First-principles data

1. RhSiSb in R-3m: r2SCAN+rVV10 crystal density 7.56 g/cm3, energy above the convex hull of competing phases 164 meV per atom, atomization energy per atom 4.89 eV per atom, DOS at EF 0.36 per eV per atom
2. In2BaGe6As2 in R-3m: r²SCAN crystal density 5.50 g/cm3, energy above the convex hull of competing phases 36 meV per atom, atomization energy per atom 3.59 eV per atom, DOS at EF 0.01 per eV per atom
3. Ag3ScZrTe5 (silver scandium zirconium telluride) in P21/m: r2SCAN+rVV10 crystal density 6.93 g/cm3, energy above the convex hull of competing phases 22 meV per atom, atomization energy per atom 3.91 eV per atom
4. MgSc2O4 in P-1: r2SCAN+U crystal density 3.81 g/cm3
5. Rb3VS4 (rubidium vanadium sulfide) in I-43m: r2SCAN+rVV10 crystal density 2.97 g/cm3, energy above the convex hull of competing phases 73 meV per atom, atomization energy per atom 3.80 eV per atom
6. MnZnCuCaSe4 in Pm: r²SCAN crystal density 4.80 g/cm3, energy above the convex hull of competing phases 87 meV per atom, atomization energy per atom 3.60 eV per atom
7. CrLu3Pr3SbTe in P-62m: r²SCAN crystal density 7.93 g/cm3, energy above the convex hull of competing phases 28 meV per atom, DOS at EF 0.30 per eV per atom
8. Zr3Mo2Co2Si2 (zirconium molybdenum cobalt silicide) in P4/nmm: r²SCAN crystal density 7.21 g/cm3, energy above the convex hull of competing phases 129 meV per atom, atomization energy per atom 5.70 eV per atom, DOS at EF 0.58 per eV per atom
9. KYSn4S10 (potassium yttrium tin sulfide) in C2/m: r2SCAN+rVV10 crystal density 3.71 g/cm3, energy above the convex hull of competing phases 35 meV per atom, atomization energy per atom 4.03 eV per atom
10. V3O4 (vanadium oxide) in Fdd2: r²SCAN crystal density 5.11 g/cm3, energy above the convex hull of competing phases -2 meV per atom, DOS at EF 0.20 per eV per atom
11. double perovskite strontium magnesium tungstate in I4/m: r²SCAN crystal density 6.44 g/cm3, energy above the convex hull of competing phases -55 meV per atom, atomization energy per atom 6.05 eV per atom
12. ScZrMn3Co in Cm: r²SCAN crystal density 6.47 g/cm3, energy above the convex hull of competing phases 40 meV per atom, atomization energy per atom 4.19 eV per atom, DOS at EF 0.85 per eV per atom
13. WBa2PN5 in P21: r²SCAN crystal density 5.88 g/cm3, energy above the convex hull of competing phases 78 meV per atom, atomization energy per atom 5.31 eV per atom
14. Sc5Hf5Si6 in Amm2: r²SCAN crystal density 7.17 g/cm3, atomization energy per atom 5.78 eV per atom, DOS at EF 0.364 per eV per atom
15. NaAgFe2S4 (sodium silver iron sulfide) in P21: r²SCAN crystal density 3.52 g/cm3, energy above the convex hull of competing phases 7 meV per atom, atomization energy per atom 3.81 eV per atom
16. SnPtIrSiSb in P21: r2SCAN+rVV10 crystal density 11.30 g/cm3, energy above the convex hull of competing phases 42 meV per atom, atomization energy per atom 5.50 eV per atom, DOS at EF 0.30 per eV per atom
17. LiCaFeN2 (lithium calcium iron nitride) in P3m1: r²SCAN crystal density 3.81 g/cm3, energy above the convex hull of competing phases 61 meV per atom, atomization energy per atom 4.23 eV per atom
18. Sr2MnCO3F5 in P21/c: r2SCAN+U crystal density 3.96 g/cm3, energy above the convex hull of competing phases 10 meV per atom
19. CaBe2P2 (calcium beryllium phosphide) in P-3m1: r²SCAN crystal density 2.49 g/cm3, energy above the convex hull of competing phases -120 meV per atom, atomization energy per atom 4.15 eV per atom
20. intermetallic Mn3Ni2Be20Al5 in C2: r²SCAN crystal density 3.59 g/cm3, energy above the convex hull of competing phases -18 meV per atom, atomization energy per atom 4.02 eV per atom, DOS at EF 0.28 per eV per atom
21. half-Heusler yttrium platinum antimonide: r2SCAN+rVV10 crystal density 9.55 g/cm3, atomization energy per atom 5.76 eV per atom
22. Sn2NI in C2/c: r2SCAN+rVV10 crystal density 5.80 g/cm3, energy above the convex hull of competing phases 102 meV per atom, atomization energy per atom 3.40 eV per atom
23. WSn4SiO9 in I-4: r²SCAN crystal density 4.60 g/cm3, energy above the convex hull of competing phases 145 meV per atom, atomization energy per atom 5.25 eV per atom
24. Bi2Mg9Te6 (bismuth magnesium telluride) in P-4m2: r2SCAN+rVV10 crystal density 4.20 g/cm3, atomization energy per atom 2.95 eV per atom
25. Ag3ZnO2 (silver zinc oxide) in Pc: r²SCAN crystal density 8.16 g/cm3, energy above the convex hull of competing phases 48 meV per atom, atomization energy per atom 3.21 eV per atom, DOS at EF 0.07 per eV per atom
26. YPSe3 in P21/c: r2SCAN+rVV10 crystal density 4.74 g/cm3, energy above the convex hull of competing phases 43 meV per atom, atomization energy per atom 4.31 eV per atom
27. Cu2Mg2O3 (copper magnesium oxide) in Pm: r²SCAN crystal density 5.32 g/cm3, energy above the convex hull of competing phases 35 meV per atom, atomization energy per atom 4.70 eV per atom, DOS at EF 0.10 per eV per atom
28. MnFeF6 (manganese iron fluoride) in P-3: r2SCAN+U crystal density 3.11 g/cm3, energy above the convex hull of competing phases 18 meV per atom
29. Ba3BO3Br3 in P-1: r2SCAN+rVV10 crystal density 4.86 g/cm3, energy above the convex hull of competing phases -2 meV per atom, atomization energy per atom 5.47 eV per atom
30. BiPtO4 in C2/m: r2SCAN+rVV10 crystal density 9.76 g/cm3, energy above the convex hull of competing phases 140 meV per atom, atomization energy per atom 4.21 eV per atom
31. La2Co2S5 in Cmc21: r2SCAN+rVV10 crystal density 5.04 g/cm3, energy above the convex hull of competing phases 59 meV per atom, atomization energy per atom 5.33 eV per atom
32. TlRuO4 (thallium ruthenium oxide) in P21/c: r2SCAN+U crystal density 8.43 g/cm3, energy above the convex hull of competing phases 49 meV per atom